Computed values

With DFT (PBEsol), we obtain for TiSiO4 (I41/amd) a Γ-point frequency of the computational cell's topmost phonon branch of 1017 cm-1.
Calculations on Si5GeS12 (C2) with DFT (PBEsol) yield a Γ-point frequency of the computational cell's topmost phonon branch of 594.7 cm-1 and an alloy formation enthalpy from the Fdd2 parent compounds GeS2 and SiS2 of -2.414 meV/atom.
With DFT (r2SCAN), we obtain for CsKNb2O6 (R3m) a Γ-point frequency of the computational cell's topmost phonon branch of 857.4 cm-1.
With DFT (PBEsol), we obtain for Cs2K2OAt2 (I4/mmm) a Γ-point frequency of the computational cell's topmost phonon branch of 261.4 cm-1.